Computed values

crystal	space group	case	functional	remark	result
ordered NbWS₂.₅Se₁.₅	P1, No. 1	point defect Sb_{Se} (site 3 of 3), 1 in 6	r2SCAN+SOC	-	density of states within about 0.4 eV of the Fermi level 0.523 states/eV per atom
Bi₃Zn₂Ca₂	P-1, No. 2	point defect In_{Bi} (next to 1 Bi, 6 Ca and 1 Zn), 1 in 12	r2SCAN+SOC	-	density of states within about 0.4 eV of the Fermi level 0.186 states/eV per atom
AuPd₃La₂P₄	P-4m2, No. 115	-	HISS	-	density of states within about 0.4 eV of the Fermi level 0.242 states/eV per atom
SnCuSb₂	I-42d, No. 122	neutral point defect V_{Cu}, 32-atom cell	EV93	-	density of states within about 0.4 eV of the Fermi level 0.501 states/eV per atom
AuMgBa	P-6m2, No. 187	point defect Sr_{Ba}, 1 in 8	r2SCAN+SOC	-	density of states within about 0.4 eV of the Fermi level 0.688 states/eV per atom
Al₄CuCo₂Ru	P4/mmm, No. 123	-	OFR2	-	density of states within about 0.4 eV of the Fermi level 0.349 states/eV per atom
InTi₄GeC₂	P-6m2, No. 187	neutral point defect V_{Ti} (site 1 of 2), 32-atom cell	HISS	doubtful: the average over energy may be far from the value at the Fermi level itself, and can even change the other way	density of states within about 0.4 eV of the Fermi level 0.282 states/eV per atom
Ba₆PN₂	P-1, No. 2	neutral point defect V_{Ba} (next to 2 N and 1 P), 36-atom cell	DFT (PBEsol)	doubtful: it relaxed to a cell whose proportions differ from the given one's by over 8%	density of states within about 0.4 eV of the Fermi level 0.571 states/eV per atom
La6RhZn2	P-62m	neutral Rh-on-Zn antisite, 27-atom cell	DFT (PBEsol)	-	density of states within about 0.4 eV of the Fermi level 1.169 states/eV per atom
Nb2Cr3Si	R-3m	-	PBEsol+SOC	-	density of states within about 0.4 eV of the Fermi level 0.678 states/eV per atom
Al₂GaZr	I4/mmm, No. 139	neutral point defect Ga_{Al}, 36-atom cell	r2SCAN meta-GGA	-	density of states within about 0.4 eV of the Fermi level 0.303 states/eV per atom
Mo4As5P	Cm	-	DFT-LDA	-	density of states within about 0.4 eV of the Fermi level 0.445 states/eV per atom
Sc4CoPd2Zn	R-3m	-	DFT (PBEsol)	-	density of states within about 0.4 eV of the Fermi level 0.672 states/eV per atom
ZrMnRh2	Fm-3m	neutral Mn-on-Rh antisite, 32-atom cell	DFT-LDA	-	density of states within about 0.4 eV of the Fermi level 0.619 states/eV per atom; spin polarisation near the Fermi level -16.44 %; net spin moment of the cell 38.67 μB; largest spin moment on one atom 3.756 μB
Pb₂IrLiO₆	R3, No. 146	point defect Bi_{Pb} (site 2 of 2), 1 in 8	vdW-DF3-opt1	-	density of states within about 0.4 eV of the Fermi level 0.383 states/eV per atom
HfTi4C2N3	R3m	P substituting for C (next to 6 Ti), 1 in 8	r2SCAN meta-GGA	-	density of states within about 0.4 eV of the Fermi level 0.336 states/eV per atom
Ga₂Pt₂FeMnTi₂	P-4m2, No. 115	vanadium substitutional on Mn, 1 in 4	r2SCAN meta-GGA	doubtful	density of states within about 0.4 eV of the Fermi level 0.621 states/eV per atom; spin polarisation near the Fermi level -24.30 %; net spin moment of the cell 20.03 μB; largest spin moment on one atom 3.722 μB
corundum-type V₂O₃	-	point defect C_{O}, 1 in 24	r2SCAN meta-GGA	-	density of states within about 0.4 eV of the Fermi level 0.456 states/eV per atom; spin polarisation near the Fermi level 97.51 %; net spin moment of the cell 30 μB; largest spin moment on one atom 1.661 μB
Pd₂PtBa₄	I-42d, No. 122	-	r2SCAN meta-GGA	-	density of states within about 0.4 eV of the Fermi level 0.548 states/eV per atom
NbPd5Al	P4/mmm	-	HISS	-	density of states within about 0.4 eV of the Fermi level 0.234 states/eV per atom
Ni₆VNb	P-6m2, No. 187	-	DFT-LDA	-	density of states within about 0.4 eV of the Fermi level 0.794 states/eV per atom
Sn₃SbBi₃	P-1, No. 2	-	HSE06 hybrid DFT	-	density of states within about 0.4 eV of the Fermi level 0.468 states/eV per atom
AlNiRuTi	Pmmm, No. 47	point defect Ir_{Ru}, 1 in 8	OFR2	-	density of states within about 0.4 eV of the Fermi level 0.694 states/eV per atom
ordered InSn₀.₅Ge₀.₅Te₂	P2/m, No. 10	-	r2SCAN+SOC	-	density of states within about 0.4 eV of the Fermi level 0.379 states/eV per atom
IrTi₂Ge₂	C2/m, No. 12	point defect Sb_{Ge} (4-fold site), 1 in 12	r2SCAN meta-GGA	-	density of states within about 0.4 eV of the Fermi level 0.590 states/eV per atom
IrSc₃O	Cmcm, No. 63	-	HSE06 hybrid DFT	-	density of states within about 0.4 eV of the Fermi level 0.518 states/eV per atom
Ga₂InBaGe	C2, No. 5	point defect Si_{Ge}, 1 in 5	r2SCAN meta-GGA	-	density of states within about 0.4 eV of the Fermi level 0.304 states/eV per atom
Al₂Ga₄Ca₃	C2/m, No. 12	neutral point defect Al_{Ca} (12-fold site), 27-atom cell	DFT (PBEsol)	-	density of states within about 0.4 eV of the Fermi level 0.404 states/eV per atom
W₄Ti₂CN₅	P3m1, No. 156	point defect Cl_{C}, 1 in 4	SG4	doubtful: the cell may not be fully relaxed	density of states within about 0.4 eV of the Fermi level 0.365 states/eV per atom
Hf3TaSe8	P-3m1	-	MN15-L	-	density of states within about 0.4 eV of the Fermi level 0.234 states/eV per atom
Al₂Ni₂RhIrTi₂	P-4m2, No. 115	-	DFT (PBEsol)	-	density of states within about 0.4 eV of the Fermi level 0.805 states/eV per atom
Ta₂Hf₂C₃	P-1, No. 2	-	rev-vdW-DF2	-	density of states within about 0.4 eV of the Fermi level 0.280 states/eV per atom